Relaxed structures from a DFT study of interstitial Be at the As core of the 90° Shockley partial in GaAs (F-43m)

They can include metastable forms and reference structures, such as a clean host or a free molecule. Learned potentials proposed many of the starting structures, and made any amorphous part.

The defect in the dipole's cell (As288BeGa288, charge -2), relaxed in r2SCAN:
577
Lattice="19.6274 -19.6999 0.0151 21.968 19.6999 -0.0305 0 0 16.0337" pbc="T T T"
As 20.437 -16.829 0.014
Ga 22.726 -15.999 0.014
As 15.681 -13.539 0.01
As 22.623 -13.543 0.01
Ga 18.001 -12.715 0.014
As 10.98 -10.276 0.021
As 17.966 -10.254 0.01
As 24.866 -10.244 0.002
Ga 20.285 -9.436 0.009
As 20.316 -6.978 0.009
As 27.166 -7.011 0.002
Ga 22.634 -6.152 0.007
Ga 29.463 -6.231 0.017
Ga 8.597 -6.126 0.017
Ga 15.696 -6.145 0.003
As 29.477 -3.81 0.012
As 8.506 -3.667 0.019
As 15.822 -3.688 -0.001
As 22.75 -3.696 0.006
Ga 3.822 -2.871 0.015
Ga 18.182 -2.87 0.007
Ga 25.074 -2.87 0.005
As 18.523 -0.425 0.009
Ga 1.141 0.414 0.023
Ga 20.85 0.415 0.005
As 35.442 2.834 -0.012
As 21.14 2.866 0.002
As 14.357 3.005 -0.007
Ga 30.61 3.572 0.049
Ga 23.478 3.692 0.005
Ga 37.758 3.702 -0.011
Ga 16.638 3.758 0.003
As 30.602 6.07 0.009
As 16.708 6.194 0.002
As 23.584 6.152 0
Ga 32.936 6.925 0.001
Ga 19.004 6.994 -0.004
Ga 25.919 6.958 0.005
As 12.129 9.429 -0.013
As 19.024 9.44 -0.005
As 25.95 9.424 -0.003
Ga 14.43 10.213 0.004
Ga 28.276 10.245 0.004
Ga 21.323 10.264 -0.008
As 14.409 12.647 0.019
As 21.286 12.719 -0.014
As 28.25 12.713 -0.009
Ga 23.59 13.54 -0.015
As 23.485 15.995 -0.023
Ga 31.743 -2.981 0.084
As 3.477 -0.418 0.081
Ga 7.919 0.398 0.059
As 31.579 -0.554 0.241
Ga 13.877 0.624 0.275
Ga 11.639 0.615 1.309
Ga 12.173 -6.06 1.944
As 12.235 -3.576 1.854
As 10.968 2.937 1.899
Ga 8.709 7.03 1.948
As 16.987 -16.821 2.017
Ga 19.29 -15.99 2.02
As 19.173 -13.536 2.016
As 26.052 -13.498 1.991
Ga 14.461 -12.773 2.018
Ga 21.478 -12.715 2.013
As 14.46 -10.283 2.01
As 21.438 -10.26 2.011
As 28.311 -10.238 1.99
Ga 30.619 -9.463 2.005
Ga 9.816 -9.408 2.026
Ga 16.793 -9.443 2.017
Ga 23.739 -9.427 2.011
As 16.832 -6.973 2.021
As 23.761 -6.978 2.011
As 30.608 -7.034 2.015
As 9.827 -6.912 2.015
Ga 19.17 -6.155 2.016
Ga 26.064 -6.155 2.007
Ga 32.905 -6.246 2.042
As 5.033 -3.677 2.027
As 19.297 -3.695 2.023
As 26.155 -3.708 2.014
Ga 35.181 -3.038 2.009
Ga 21.638 -2.86 2.014
Ga 28.456 -2.878 2.018
Ga 14.675 -2.813 1.981
As 35.327 -0.576 1.958
As 21.97 -0.414 2.006
As 28.694 -0.437 2.044
Ga 17.485 0.411 2.033
Ga 24.344 0.408 1.985
Ga 39.322 0.429 1.976
As 31.684 2.596 2.05
As 4.246 2.873 2.003
As 17.712 2.87 2.005
As 24.641 2.859 1.997
Ga 34.112 3.492 2.007
Ga 27.029 3.632 2.012
Ga 20.018 3.696 2.007
Ga 6.498 3.761 1.963
Ga 13.21 3.828 1.97
As 34.099 6.019 1.995
As 27.092 6.113 1.999
As 13.27 6.247 2
As 20.128 6.153 2.001
Ga 29.442 6.913 2.023
Ga 15.573 6.998 2.006
Ga 22.439 6.98 2.002
As 15.579 9.434 2.012
As 22.474 9.44 1.997
As 29.464 9.409 2.004
Ga 17.872 10.245 1.999
Ga 24.791 10.264 1.998
As 17.837 12.691 1.994
As 24.765 12.726 1.994
Ga 20.121 13.529 1.99
Ga 27.084 13.56 1.998
As 20.015 15.983 1.979
Ga 22.297 16.813 1.98
As 22.003 19.273 1.984
As 32.881 -3.813 2.073
Ga 7.351 -2.796 2.065
As 15.198 -0.402 2.06
Ga 4.67 0.424 2.07
Be 30.723 0.414 2.133
Ga 33.028 -0.363 2.181
As 7.049 -0.339 2.206
As 11.75 -0.364 3.633
Ga 11.188 -2.755 3.913
Ga 9.859 3.812 3.928
As 9.849 6.243 3.943
As 20.447 -16.824 4.026
Ga 22.738 -15.992 4.026
As 15.687 -13.543 4.02
As 22.626 -13.54 4.017
Ga 18.005 -12.717 4.019
Ga 24.917 -12.708 4.01
As 10.979 -10.289 4.02
As 17.971 -10.26 4.016
As 24.874 -10.26 4.01
Ga 13.296 -9.405 4.003
Ga 20.288 -9.438 4.015
Ga 27.169 -9.443 3.998
As 20.321 -6.983 4.015
As 27.169 -7.01 4.008
As 13.317 -6.913 3.982
Ga 29.465 -6.225 4.012
Ga 15.671 -6.117 4.022
Ga 22.635 -6.149 4.015
Ga 8.673 -6.014 4.025
As 29.468 -3.808 4.025
As 36.273 -3.785 4.043
As 22.751 -3.699 4.016
As 15.765 -3.649 4.032
As 8.701 -3.504 4.031
Ga 3.794 -2.881 4.02
Ga 18.146 -2.853 4.02
Ga 25.069 -2.866 4.025
As 3.468 -0.423 4.021
As 25.361 -0.425 4.033
As 38.331 -0.416 4.036
Ga 1.153 0.421 4.007
Ga 14.047 0.396 4.047
Ga 20.844 0.415 4.026
Ga 36.035 0.431 4.05
As 28.149 2.792 4.041
As 35.449 2.834 4.005
As 14.282 2.872 3.957
As 21.15 2.867 4.006
As 7.577 3.002 3.992
Ga 16.577 3.687 4.001
Ga 23.49 3.69 4.003
Ga 37.763 3.703 3.99
As 30.602 6.035 4.034
As 16.68 6.144 4.006
As 23.596 6.156 3.999
Ga 32.932 6.907 3.997
Ga 12.139 7.034 4
Ga 18.982 6.962 4.003
Ga 25.931 6.972 3.996
As 19.012 9.415 4
As 25.971 9.446 3.996
As 12.131 9.461 4.004
Ga 14.434 10.235 4.017
Ga 21.311 10.248 4
Ga 28.305 10.282 4
As 14.415 12.668 4.033
As 21.276 12.705 3.995
As 28.309 12.771 3.995
Ga 16.704 13.476 4.016
Ga 23.578 13.529 3.995
As 23.466 15.984 3.99
Ga 18.89 16.814 4.002
Ga 31.725 -2.975 4.069
As 31.563 -0.539 4.091
As 18.497 -0.409 4.077
Ga 27.716 0.33 4.133
Ga 30.581 3.519 4.052
Ga 8.081 0.613 4.293
Ga 10.316 0.605 5.33
As 10.943 2.93 5.907
As 16.981 -16.824 6.037
Ga 19.285 -15.991 6.033
As 19.171 -13.536 6.027
As 26.05 -13.496 6.027
Ga 14.497 -12.72 6.02
Ga 21.477 -12.715 6.024
As 21.437 -10.26 6.021
As 14.477 -10.249 6.006
As 28.312 -10.243 5.999
Ga 9.815 -9.415 6.022
Ga 16.807 -9.432 6.017
Ga 23.738 -9.426 6.012
Ga 30.611 -9.45 6.019
As 16.842 -6.972 6.012
As 23.762 -6.978 6.018
As 30.6 -7.021 6.021
As 9.826 -6.918 6.025
Ga 19.174 -6.157 6.016
Ga 26.069 -6.158 6.014
Ga 32.89 -6.228 6.047
Ga 12.169 -6.064 6.006
As 5.008 -3.707 6.016
As 19.295 -3.703 6.013
As 26.161 -3.719 6.025
As 12.222 -3.574 6.004
Ga 21.63 -2.87 6.015
Ga 35.093 -2.934 6.009
Ga 7.312 -2.817 6.014
Ga 28.442 -2.827 6.018
As 28.998 -0.478 6.036
As 34.88 -0.474 5.955
As 21.933 -0.422 6.025
Ga 24.248 0.422 6.012
Ga 39.398 0.434 6.035
As 4.241 2.878 6.019
As 17.689 2.865 6.012
As 24.615 2.869 6.014
Ga 34.228 3.649 6.028
Ga 13.233 3.722 5.97
Ga 20.011 3.683 6.006
Ga 26.987 3.684 6.009
Ga 6.503 3.762 6.021
As 20.123 6.144 6.007
As 27.073 6.148 6.01
As 34.148 6.121 6.005
As 13.258 6.172 5.987
Ga 29.427 6.93 6.014
Ga 8.713 7.019 5.963
Ga 15.554 6.975 6.007
Ga 22.438 6.968 6.003
As 15.571 9.419 6.017
As 22.471 9.429 6.002
As 29.459 9.419 6.006
Ga 17.873 10.221 6.008
Ga 24.788 10.248 6
As 17.849 12.663 6.011
As 24.756 12.709 5.997
Ga 20.129 13.521 6.006
Ga 27.072 13.537 5.993
As 20.034 15.975 6.006
Ga 22.314 16.818 6.007
As 22.083 19.284 6.022
As 32.852 -3.795 6.07
Ga 14.63 -2.785 6.058
As 6.764 -0.404 6.096
Ga 4.487 0.414 6.062
Ga 17.307 0.419 6.075
As 31.895 2.777 6.084
As 14.915 -0.333 6.2
Ga 32.555 0.379 6.155
As 10.208 -0.389 7.634
Ga 10.815 -2.78 7.912
Ga 27.693 0.349 7.87
Ga 35.944 0.372 7.939
Ga 9.875 3.779 7.926
As 20.448 -16.826 8.04
Ga 22.734 -15.992 8.035
As 15.679 -13.538 8.03
As 22.631 -13.536 8.028
Ga 17.999 -12.714 8.031
Ga 24.911 -12.671 8.019
As 10.973 -10.275 8.032
As 17.965 -10.254 8.027
As 24.879 -10.23 8.017
Ga 13.303 -9.431 8.013
Ga 20.284 -9.436 8.024
Ga 27.182 -9.424 8.004
As 13.345 -6.955 7.99
As 20.312 -6.98 8.026
As 27.197 -6.983 8.015
Ga 22.628 -6.153 8.021
Ga 29.5 -6.184 8.027
Ga 8.597 -6.126 8.03
Ga 15.691 -6.147 8.019
As 36.236 -3.789 8
As 8.507 -3.667 8.033
As 15.815 -3.69 8.015
As 22.735 -3.7 8.025
As 29.537 -3.744 8.015
Ga 3.829 -2.873 8.04
Ga 18.173 -2.872 8.022
Ga 25.051 -2.864 8.008
As 18.506 -0.427 8.023
As 25.339 -0.42 8.008
As 38.257 -0.437 8.003
Ga 20.824 0.418 8.013
As 28.129 2.807 8.001
As 35.451 2.812 8.021
As 7.634 2.88 8.001
As 21.134 2.867 8.017
As 14.357 3.004 8.007
Ga 30.546 3.554 8.046
Ga 23.472 3.696 8.013
Ga 37.757 3.703 8.014
Ga 16.639 3.757 8.015
As 30.591 6.06 8.017
As 9.843 6.213 7.96
As 16.708 6.194 8.014
As 23.582 6.155 8.014
Ga 32.925 6.927 8.004
Ga 12.14 6.995 7.987
Ga 19.006 6.989 8.014
Ga 25.915 6.966 8.016
As 12.131 9.426 7.992
As 19.026 9.435 8.016
As 25.948 9.429 8.011
Ga 14.426 10.229 8.019
Ga 28.278 10.242 8.011
Ga 21.326 10.257 8.01
As 14.396 12.668 8.04
As 21.291 12.711 8.01
As 28.252 12.711 8.003
Ga 16.687 13.473 8.001
Ga 23.594 13.534 8.007
As 23.494 15.989 8.008
Ga 18.86 16.798 8.002
Ga 31.84 -3.001 8.149
As 3.502 -0.418 8.119
Ga 1.177 0.419 8.084
Ga 7.922 0.398 8.074
Ga 13.88 0.622 8.288
As 32.372 -0.611 8.555
Ga 11.641 0.613 9.323
As 34.651 -0.603 9.764
As 12.234 -3.574 9.871
As 28.675 -0.459 9.937
As 10.969 2.936 9.914
As 16.993 -16.825 10.035
Ga 19.293 -15.988 10.039
As 19.172 -13.535 10.032
As 26.05 -13.502 10.007
Ga 14.461 -12.757 10.032
Ga 21.477 -12.714 10.029
As 14.459 -10.273 10.026
As 21.437 -10.26 10.026
As 28.305 -10.252 10.003
Ga 30.615 -9.498 10.011
Ga 9.813 -9.404 10.039
Ga 16.792 -9.44 10.032
Ga 23.739 -9.428 10.025
As 30.6 -7.077 10.014
As 16.828 -6.972 10.038
As 23.761 -6.98 10.023
As 9.827 -6.909 10.03
Ga 19.164 -6.157 10.032
Ga 26.067 -6.163 10.015
Ga 12.173 -6.058 9.96
As 5.042 -3.681 10.047
As 19.282 -3.697 10.04
As 26.148 -3.713 10.011
Ga 35.088 -3.01 10.001
Ga 21.618 -2.863 10.027
Ga 28.457 -2.917 10.016
Ga 14.673 -2.812 9.999
As 21.901 -0.412 10.036
Ga 24.239 0.426 10.004
Ga 39.295 0.42 10.016
As 4.25 2.87 10.023
As 17.71 2.87 10.021
As 24.616 2.869 10.019
Ga 34.136 3.547 10.007
Ga 20.016 3.695 10.025
Ga 27 3.661 10.014
Ga 6.5 3.758 9.98
Ga 13.212 3.826 9.985
As 27.079 6.133 10.019
As 34.093 6.055 10.005
As 13.269 6.245 10.013
As 20.128 6.151 10.019
Ga 29.433 6.923 10.028
Ga 8.707 7.019 9.962
Ga 15.573 6.996 10.018
Ga 22.439 6.979 10.019
As 15.577 9.433 10.023
As 22.477 9.438 10.016
As 29.462 9.415 10.016
Ga 17.87 10.244 10.018
Ga 24.793 10.262 10.016
As 17.832 12.691 10.016
As 24.771 12.723 10.013
Ga 20.119 13.521 10.011
Ga 27.09 13.556 10.015
As 20.015 15.973 10.005
Ga 22.296 16.811 10.004
As 21.987 19.27 10.018
Ga 32.885 -6.291 10.093
Ga 7.358 -2.798 10.083
As 15.196 -0.401 10.079
Ga 4.693 0.424 10.097
Ga 17.482 0.412 10.053
As 31.685 2.744 10.095
As 32.842 -3.868 10.17
As 7.067 -0.341 10.227
Ga 30.956 0.363 10.3
As 11.751 -0.363 11.651
Ga 11.19 -2.754 11.932
Ga 35.688 0.393 11.913
Ga 9.861 3.806 11.945
As 20.451 -16.827 12.04
Ga 22.74 -15.994 12.042
As 15.673 -13.551 12.031
As 22.622 -13.544 12.034
Ga 17.995 -12.724 12.033
Ga 24.912 -12.718 12.026
As 10.977 -10.273 12.038
As 17.966 -10.265 12.031
As 24.863 -10.274 12.026
Ga 27.158 -9.471 12.014
Ga 13.298 -9.397 12.021
Ga 20.284 -9.443 12.029
As 20.317 -6.987 12.029
As 27.15 -7.041 12.019
As 13.316 -6.907 12
Ga 29.46 -6.323 12.017
Ga 22.631 -6.154 12.025
Ga 15.671 -6.114 12.04
Ga 8.676 -6.015 12.044
As 29.443 -3.915 12.003
As 36.222 -3.753 12.032
As 22.742 -3.701 12.023
Ga 3.8 -2.884 12.036
Ga 18.142 -2.853 12.042
Ga 25.058 -2.875 12.014
As 3.475 -0.426 12.035
As 25.319 -0.423 12.013
As 38.091 -0.432 11.95
Ga 1.163 0.419 12.015
Ga 27.639 0.374 11.952
As 28.136 2.813 12.039
As 35.417 2.843 11.996
As 14.281 2.873 11.975
As 21.142 2.869 12.029
As 7.579 2.998 12.01
Ga 16.577 3.686 12.019
Ga 23.479 3.701 12.023
Ga 37.752 3.688 11.992
As 16.679 6.142 12.021
As 9.848 6.237 11.959
As 23.593 6.163 12.022
Ga 32.933 6.93 12.015
Ga 12.138 7.024 12.017
Ga 18.982 6.96 12.021
Ga 25.928 6.98 12.021
As 12.128 9.448 12.02
As 19.012 9.413 12.017
As 25.971 9.451 12.018
Ga 14.436 10.207 12.038
Ga 21.312 10.245 12.019
Ga 28.305 10.283 12.018
As 21.279 12.701 12.013
As 28.312 12.771 12.014
Ga 16.679 13.496 12.022
Ga 23.581 13.525 12.012
As 23.473 15.979 12.004
Ga 18.847 16.816 11.996
As 15.762 -3.647 12.052
As 8.705 -3.505 12.051
As 18.481 -0.407 12.107
Ga 14.046 0.397 12.067
Ga 20.82 0.419 12.064
Ga 30.559 3.597 12.093
As 30.589 6.086 12.059
As 14.413 12.634 12.064
Ga 31.661 -3.034 12.165
Ga 8.088 0.612 12.315
As 31.14 -0.631 12.597
Ga 10.32 0.605 13.353
As 28.871 -0.618 13.802
Ga 39.303 0.421 13.939
As 10.945 2.93 13.927
As 16.968 -16.827 14.031
Ga 19.278 -15.998 14.04
As 19.163 -13.543 14.04
As 26.046 -13.503 14.044
Ga 14.504 -12.71 14.034
Ga 21.47 -12.723 14.039
As 21.428 -10.268 14.037
As 28.305 -10.257 14.018
As 14.481 -10.241 14.023
Ga 30.607 -9.474 14.039
Ga 9.817 -9.412 14.046
Ga 16.811 -9.429 14.034
Ga 23.73 -9.44 14.028
As 30.588 -7.051 14.048
As 16.846 -6.969 14.029
As 23.747 -6.992 14.031
As 9.828 -6.917 14.046
Ga 19.179 -6.155 14.033
Ga 26.054 -6.193 14.026
Ga 12.17 -6.062 14.026
As 5.01 -3.708 14.033
As 19.302 -3.7 14.03
As 26.114 -3.749 14.025
As 12.223 -3.573 14.025
Ga 28.422 -3.022 13.998
Ga 21.639 -2.867 14.033
Ga 35.051 -2.944 14.025
Ga 7.314 -2.818 14.033
As 34.761 -0.484 13.97
As 21.955 -0.42 14.043
Ga 24.274 0.428 14.029
As 4.241 2.874 14.035
As 17.688 2.867 14.033
As 24.615 2.874 14.03
Ga 13.233 3.724 13.99
Ga 20.009 3.685 14.03
Ga 26.983 3.678 14.026
Ga 34.228 3.683 14.025
Ga 6.503 3.758 14.038
As 20.121 6.145 14.027
As 27.076 6.145 14.029
As 34.154 6.146 14.019
As 13.256 6.173 14.008
Ga 8.71 7.008 13.98
Ga 15.556 6.965 14.026
Ga 22.436 6.971 14.026
As 15.576 9.405 14.036
As 22.471 9.43 14.023
As 29.458 9.431 14.031
Ga 17.869 10.227 14.019
Ga 24.788 10.249 14.022
As 17.842 12.674 14.01
As 24.757 12.709 14.016
Ga 20.123 13.528 14.012
Ga 27.073 13.536 14.011
As 20.022 15.985 13.997
Ga 22.304 16.822 14.002
As 22.021 19.284 13.981
Ga 32.881 -6.272 14.073
As 32.831 -3.844 14.118
Ga 14.63 -2.783 14.08
As 6.766 -0.406 14.113
Ga 4.49 0.411 14.074
Ga 17.303 0.421 14.104
As 31.905 2.831 14.084
Ga 29.424 6.948 14.05
As 14.912 -0.331 14.223
Ga 32.503 0.435 14.295
As 10.206 -0.39 15.656
Ga 10.814 -2.78 15.932
Ga 35.978 0.424 15.872
Ga 9.874 3.78 15.946
Ga 24.903 -12.682 16.036
Ga 13.308 -9.43 16.033
Ga 27.167 -9.445 16.022
As 13.349 -6.954 16.009
As 36.248 -3.786 15.994
As 25.455 -0.429 15.968
As 38.281 -0.421 15.963
Ga 27.844 0.383 15.983
As 28.186 2.83 15.998
As 7.634 2.88 16.019
As 9.842 6.214 15.98
Ga 12.137 6.998 16.01
Ga 16.692 13.472 16.008
Ga 18.867 16.81 15.998
